Calculated properties

bare AlN(10-10), band of the antisymmetric Al-N stretch of N bonded to two Al and Mo (mixed with the skeletal bend at Mo bonded to Cl, N and two O; one mode per cell) at the reacting site after the step MoO2Cl2 → MoO2Cl* + Cl*, 0.9 nm² cell by PBEsol (remark: not checked against measurements; the product may have lower forms; rough, from few k-points) => in-plane infrared intensity Ix + Iy per cell 490 km/mol
amorphous SiO2 with one OH group to six Si (modelled as Si36O75H6), one triplet O2 molecule, at one cell's lowest site, centred 2.93 Å from the nearest atom of the undisturbed glass, closest contact O to H 2.77 Å by r2SCAN+rVV10 (remark: not checked against measurements; the glass is a bond-switching model; the search can miss sites where the gas takes an electron or reacts) => dissolution energy (referenced to the free gas, negative if favorable) -0.29 eV, zero-point energy correction to the solution energy 0.03 eV
free-standing (110) slab of monoclinic (P21/c) HfO2 with 8 cation layers, with 1 NH3 taken up on each face per 38 Å² cell by one-shot HSE06 on r2SCAN+rVV10 orbitals and geometries (remark: not checked against measurements; sensitive to the arrangement of H) => change in ionization potential relative to the bare film (from the bulk VBM, averaged over both surfaces) -1.34 eV
molybdenum (Mo) (Im-3m, cubic), migration of a substitutional Zr impurity atom into a neighboring V_Mo, 2.73 Å jump with fractional vector 0.5, 0.5, 0.5 by RPBE + a wind-force scattering model (remark: the same calculation in r2SCAN missed its lab check; its sign is often wrong in transition metals) => electromigration wind-force coefficient K, Z*_wind × ρ, with j parallel to the jump vector (negative = force in the direction of electron flow) 75 μΩ·cm
amorphous SiO2 with 4.1 OH per nm², reaction [CH3O3S]* + Mo(CO)6 → [CH3O3S]Mo(CO)5* + CO at a full inhibitor layer of methanesulfonic acid (bound by MeSO3H + OH* → CH3SO3* + H2O; 3.4 per nm²), 1.45 nm² cell, gas at 10 Pa by transition-state theory on ωB97M-V//r2SCAN+rVV10 (remark: not checked against measurements; one patch of a glass that a learned potential made; the slab has a lower form; with estimated vibrations) => log10(r_net / s⁻¹) per site at 150 °C, competing reactions neglected -9.6, log10(r_net / s⁻¹) per site at 250 °C, competing reactions neglected -7.7, log10(r_net / s⁻¹) per site at 350 °C, competing reactions neglected -6.4
the sublimation Al2(C8H15N2)2(Et)4(s) → Al2(C8H15N2)2(Et)4(g) (C8H15N2 has SMILES CCC(C)N=C1CCC[N-]1), molecular crystal, space group P21/c, 2 formula units per primitive cell by r2SCAN+rVV10//rev-vdW-DF2 (remark: the same calculation in rev-vdW-DF2 missed its lab check on differences between like compounds) => magnitude of the static lattice energy (vibrations neglected) 167.6 kJ mol⁻¹, sublimation enthalpy at 298 K, estimated as the static lattice energy magnitude minus 2RT 162.7 kJ mol⁻¹
isolated Ca atom on a suspended pristine 1T-PtSe2 monolayer by HSE06+rVV10 on r2SCAN+rVV10 geometries (remark: the same calculation in r2SCAN+rVV10 missed its lab check; may not be converged) => ΔETS for atom permeation, referenced to the gas-phase atom 0.12 eV
IGZO (InGaZnO4) (P2/m, monoclinic), Mn_Ga defect, with its cations ordered, net spin 3 μB at charge +1 and 4 μB at charge 0 by DD-r2SCAN (remark: such values missed their lab check) => E_rel (q = +1, from the q = 0 geometry) 1.16 eV, Huang–Rhys factor S for relaxation in charge state +1 from the geometry of charge state 0 32, ħω_eff, charge state q = +1, along the +1/0 configuration coordinate 32 meV, E_rel (q = 0, from the q = +1 geometry) 1.44 eV, Huang–Rhys factor S for relaxation in charge state 0 from the geometry of charge state +1 40, ħω_eff, charge state q = 0, along the +1/0 configuration coordinate 32 meV
β-Si3N4(0001) with 6.0 OH and 6.0 NH per nm², reaction O-H* + Hf(MeCp)2Me2 → O-Hf(MeCp)2Me* + CH4 (Hf(MeCp)2Me2 = dimethylbis(methylcyclopentadienyl)hafnium), 1.50 nm² cell by r2SCAN+rVV10 (remark: the slab has a lower form) => Bader atomic charge of the O atom taking part in the reaction, at the transition state -1.53 e, Bader atomic charge of the H atom taking part in the reaction, at the transition state 0.45 e, Bader atomic charge of the Hf atom taking part in the reaction, at the transition state 2.17 e, Bader atomic charge of the C atom taking part in the reaction, at the transition state -0.49 e
amorphous HfO2 on amorphous InGaZn4O7, O vacancy with added NH (charge +4; 0.4 Å into the amorphous InGaZn4O7 from the interface; nearest its centre are N at 1.2 Å, H at 1.2 Å and O at 1.5 Å) in a stack by PBEsol on HSE06 geometries (remark: atoms' shifts narrowly missed their lab check; one small model of the interface; includes a wider rearrangement of the stack; atoms move off their sites; the passivant doesn't stay bonded at the defect) => defect-induced initial-state ΔEB(O 1s) for one atom at a distance of 1.5 Å from the defect center 2.14 eV, defect-induced initial-state ΔEB(O 1s) for one atom at a distance of 1.8 Å from the defect center 1.32 eV, defect-induced initial-state ΔEB(Ga 2p) for one atom at a distance of 2.0 Å from the defect center 0.73 eV, defect-induced initial-state ΔEB(Hf 4f) for one atom at a distance of 2.1 Å from the defect center 0.31 eV, defect-induced initial-state ΔEB(O 1s) for one atom at a distance of 2.3 Å from the defect center 0.36 eV, defect-induced initial-state ΔEB(O 1s) for one atom at a distance of 2.6 Å from the defect center 2.63 eV
4H-SiC (P63mc), N on C's site next to P on Si's site, 4H polytype, charge 0, on the C site with 4 Si at 1.88 to 1.90 Å and the Si site with 4 C at 1.88 to 1.89 Å, atom: C with 1 P at 1.81 Å and 3 Si at 1.88 to 1.91 Å, 1.8 Å from the defect by r2SCAN ΔSCF (remark: such values missed their lab check) => ΔEB(C 1s) relative to the same site in the perfect lattice 0.56 eV, C 1s core-level binding energy shift relative to the average over C sites in the perfect crystal 0.54 eV, initial-state contribution to the C 1s core-level shift relative to the same site in the perfect crystal 0.67 eV, ΔEB(C 1s) due to final-state effects (vs. the same site in the pristine host) -0.11 eV
the gas-phase dissociative ionization e⁻ + As(SiMe3)Cl2 → AsCl2 + SiMe3⁺ + 2 e⁻ by CCSD(T)//ωB97X-D3(BJ) (remark: not checked against measurements) => thermochemical threshold Eth(0 K) 9.01 eV